crystal; case; method; remark; standard-state Gibbs free energy change (25 °C) [kJ/mol]
the aqueous conversion of [Ni(CH2N5)2(OH)(H2O)3]⁻ (octahedral, triplet, ligand bound by 2 ring N) to [Ni(CH2N5)2(OH)(H2O)2]⁻ (square pyramidal, triplet, ligand bound by 2 ring N); "balanced by liquid water; ligand, in any protonation state: 5-aminotetrazolate"; PBE0-D3(BJ)/SMD//B3LYP-D4 with no outer waters; "not checked against measurements; a species may have a lower form"; -1.6
aqueous conversion of [Mn(C2H3N3)2(H2O)4]²⁺ (octahedral, sextet, ligand bound by 2 ring N, protonated at ring N ×2) to [Mn(C2H3N3)2(H2O)3]²⁺ (trigonal bipyramidal, sextet, ligand bound by 2 ring N, protonated at ring N ×2); "balanced by liquid water; ligand, in any protonation state: 1,2,4-triazole"; r2SCAN-D4/SMD//B3LYP-D4 with no outer waters; not checked against measurements; 17.0
aqueous conversion of [CeF4(H2O)3]⁻ (distorted capped trigonal prismatic, doublet) to [CeF4(H2O)]⁻ (trigonal bipyramidal, doublet); balanced by liquid water; PBE0-D3(BJ)/SMD//B3LYP-D4 with no outer waters; not checked against measurements; -22.5
the aqueous conversion of [Sn(C2H3O2)(OH)(H2O)] (distorted trigonal pyramidal, singlet, ligand bound by 1 carboxyl O) to [Sn(C2H3O2)(OH)] (trigonal pyramidal, singlet, ligand bound by 2 carboxyl O); "balanced by liquid water; ligand, in any protonation state: acetate"; PBE0-D3(BJ)/SMD//B3LYP-D4 with no outer waters; not checked against measurements; 3.9
aqueous conversion of [Zr(C4H4O5)(H2O)5]²⁺ (capped trigonal prismatic, singlet, ligand bound by 1 alcohol O and 1 carboxyl O, protonated at carboxyl O) to [Zr(C4H4O5)(H2O)6]²⁺ (dodecahedral, singlet, ligand bound by 1 alcohol O and 1 carboxyl O, protonated at carboxyl O); "balanced by liquid water; ligand, in any protonation state: L-malate"; ωB97M-V/SMD//B3LYP-D4 with 12 explicit outer waters and a learned potential's vibrations; "not checked against measurements; unsure by about 10 kJ/mol"; 8.0
aqueous conversion of [Ru(C3H2O4)(OH)(H2O)4]⁻ (octahedral, singlet, ligand bound by 1 carboxyl O) to [Ru(C3H2O4)(OH)(H2O)3]⁻ (octahedral, singlet, ligand bound by 2 carboxyl O); "balanced by liquid water; ligand, in any protonation state: malonate"; LC-ωPBE-D3(BJ)/SMD//B3LYP-D4 with no outer waters; not checked against measurements; -21.5
aqueous conversion of [V(NH2OH)(H2O)5]³⁺ (octahedral, triplet, ligand bound by 1 O on N, protonated at amine N) to [V(NH2OH)(H2O)6]³⁺ (capped trigonal prismatic, triplet, ligand bound by 1 O on N, protonated at amine N); "balanced by liquid water; ligand, in any protonation state: hydroxylamine"; ωB97M-V/SMD//B3LYP-D4 with no outer waters; not checked against measurements; 36.4
aqueous conversion of [Hf(C6H6NO6)(OH)(H2O)3] (dodecahedral, singlet, ligand bound by 1 amine N and 3 carboxyl O) to [Hf(C6H6NO6)(OH)(H2O)2] (capped octahedral, singlet, ligand bound by 1 amine N and 3 carboxyl O); "balanced by liquid water; ligand, in any protonation state: nitrilotriacetate"; r2SCAN-D4/SMD//B3LYP-D4 with no outer waters; not checked against measurements; -1.7
aqueous conversion of [TeO2(C2H4NO2)2(OH)]⁻ (distorted octahedral, singlet, ligand bound by 2 amine N and 1 carboxyl O) to [TeO(C2H4NO2)2(OH)3]⁻ (octahedral, singlet, ligand bound by 2 amine N); "balanced by liquid water; ligand, in any protonation state: glycinate"; r2SCAN-D4/SMD//B3LYP-D4 with no outer waters; not checked against measurements; 8.6
the aqueous conversion of [Cu(C6H18N4)]⁺ (roughly tetrahedral, singlet, ligand bound by 4 amine N) to [Cu(C6H18N4)(H2O)]⁺ (tetrahedral, singlet, ligand bound by 3 amine N); "balanced by liquid water; ligand, in any protonation state: triethylenetetramine"; r2SCAN-D4/SMD//B3LYP-D4 with no outer waters; not checked against measurements; 31.2
aqueous conversion of [Mn(C6H4O2)2(H2O)]²⁻ (trigonal bipyramidal, sextet, ligand bound by 4 phenolic O) to [Mn(C6H4O2)2(H2O)2]²⁻ (octahedral, sextet, ligand bound by 4 phenolic O); "balanced by liquid water; ligand, in any protonation state: catecholate"; ωB97M-V/SMD//B3LYP-D4 with 12 explicit outer waters and a learned potential's vibrations; "not checked against measurements; unsure by about 10 kJ/mol"; 12.0
aqueous conversion of [Pb(C2H7NO)(OH)(H2O)]⁺ (seesaw, singlet, ligand bound by 1 alcohol OH and 1 amine N, protonated at coordinated alcohol O) to [Pb(C2H7NO)(OH)(H2O)2]⁺ (seesaw, singlet, ligand bound by 1 amine N, protonated at alcohol O); "balanced by liquid water; ligand, in any protonation state: ethanolamine"; ωB97M-V/SMD//B3LYP-D4 with 12 explicit outer waters and a learned potential's vibrations; "not checked against measurements; unsure by about 10 kJ/mol"; 20.0
aqueous conversion of [Fe(CN)2(H2O)4]⁺ (octahedral, doublet, ligand bound by 2 C) to [Fe(CN)(HCN)(OH)(H2O)3]⁺ (octahedral, sextet, ligand bound by 1 C and 1 N, protonated at C); "balanced by liquid water; ligand, in any protonation state: cyanide"; r2SCAN-D4/SMD//B3LYP-D4 with no outer waters; not checked against measurements; -5.0
the aqueous conversion of [Ce(C2H3O2)3(H2O)4] (distorted tricapped trigonal prismatic, doublet, ligand bound by 5 carboxyl O) to [Ce(C2H3O2)3(H2O)5] (square antiprismatic, doublet, ligand bound by 3 carboxyl O); "balanced by liquid water; ligand, in any protonation state: acetate"; LC-ωPBE-D3(BJ)/SMD//B3LYP-D4 with no outer waters; not checked against measurements; 9.4
aqueous conversion of [CoI2(H2O)4] (octahedral, quartet) to [CoI2(H2O)2] (tetrahedral, quartet); balanced by liquid water; ωB97M-V/SMD//B3LYP-D4 with no outer waters; not checked against measurements; 0.8
aqueous conversion of [TiO(C3H3O4)(H2O)3]⁺ (distorted octahedral, singlet, ligand bound by 2 carboxyl O, protonated at carboxyl O) to [Ti(C3H3O4)(OH)2(H2O)3]⁺ (octahedral, singlet, ligand bound by 1 carboxyl O, protonated at carboxyl O); "balanced by liquid water; ligand, in any protonation state: malonate"; ωB97M-V/SMD//B3LYP-D4 with no outer waters; not checked against measurements; 6.7
the aqueous conversion of [Pd(C3H3O4)(H2O)3]⁺ (square planar, singlet, ligand bound by 1 carboxyl O, protonated at carboxyl O) to [Pd(C3H3O4)(H2O)2]⁺ (square planar, singlet, ligand bound by 2 carboxyl O, protonated at carboxyl O); "balanced by liquid water; ligand, in any protonation state: malonate"; PBE0-D3(BJ)/SMD//B3LYP-D4 with no outer waters; not checked against measurements; 10.0
the aqueous conversion of [Sr(C2O4)(OH)(H2O)5]⁻ (distorted dodecahedral, singlet, ligand bound by 2 carboxyl O) to [Sr(C2O4)(OH)(H2O)4]⁻ (capped trigonal prismatic, singlet, ligand bound by 2 carboxyl O); "balanced by liquid water; ligand, in any protonation state: oxalate"; LC-ωPBE-D3(BJ)/SMD//B3LYP-D4 with no outer waters; not checked against measurements; -2.4
aqueous conversion of [La(HO2)2(OH)(H2O)3] (roughly dodecahedral, singlet, ligand bound by 2 O and 2 OH, protonated at coordinated O ×2) to [La(HO2)2(OH)(H2O)4] (dodecahedral, singlet, ligand bound by 2 O and 1 OH, protonated at O and coordinated O); "balanced by liquid water; ligand, in any protonation state: peroxide"; LC-ωPBE-D3(BJ)/SMD//B3LYP-D4 with no outer waters; not checked against measurements; 22.4
aqueous conversion of [Ti(C4H5O6)(OH)2(H2O)2]⁺ (distorted octahedral, singlet, ligand bound by 1 alcohol O and 1 alcohol OH, protonated at carboxyl O ×2 and coordinated alcohol O) to [Ti(C4H5O6)(OH)2(H2O)3]⁺ (octahedral, singlet, ligand bound by 1 carboxyl O, protonated at alcohol O ×2 and carboxyl O); "balanced by liquid water; ligand, in any protonation state: L-tartrate"; r2SCAN-D4/SMD//B3LYP-D4 with no outer waters; not checked against measurements; 9.7
the aqueous conversion of [Zr(HPO4)2(OH)(H2O)2]⁻ (pentagonal bipyramidal, singlet, ligand bound by 4 phosphoryl O, protonated at phosphoryl O ×2) to [Zr(HPO4)(H2PO4)(OH)2(H2O)]⁻ (octahedral, singlet, ligand bound by 3 phosphoryl O, protonated at phosphoryl O ×3); "balanced by liquid water; ligand, in any protonation state: phosphate"; LC-ωPBE-D3(BJ)/SMD//B3LYP-D4 with no outer waters; not checked against measurements; 1.6
aqueous conversion of [MoO(HPO4)(H2O)4] (distorted octahedral, singlet, ligand bound by 1 phosphoryl O, protonated at phosphoryl O) to [Mo(HPO4)(OH)2(H2O)3] (octahedral, triplet, ligand bound by 1 phosphoryl O, protonated at phosphoryl O); "balanced by liquid water; ligand, in any protonation state: phosphate"; PBE0-D3(BJ)/SMD//B3LYP-D4 with no outer waters; not checked against measurements; -22.1
aqueous conversion of [La(C3H2O4)(OH)(H2O)6] (distorted dodecahedral, singlet, ligand bound by 1 carboxyl O) to [La(C3H2O4)(OH)(H2O)3] (octahedral, singlet, ligand bound by 2 carboxyl O); "balanced by liquid water; ligand, in any protonation state: malonate"; PBE0-D3(BJ)/SMD//B3LYP-D4 with no outer waters; not checked against measurements; -5.0
the aqueous conversion of [Pb(C2H7O7P2)(H2O)4]⁺ (distorted pentagonal pyramidal, singlet, ligand bound by 2 phosphoryl O, protonated at alcohol O and phosphoryl O ×3) to [Pb(C2H7O7P2)(H2O)2]⁺ (seesaw, singlet, ligand bound by 2 phosphoryl O, protonated at alcohol O and phosphoryl O ×3); "balanced by liquid water; ligand, in any protonation state: 1-hydroxyethane-1,1-diphosphonate"; PBE0-D3(BJ)/SMD//B3LYP-D4 with no outer waters; not checked against measurements; -10.7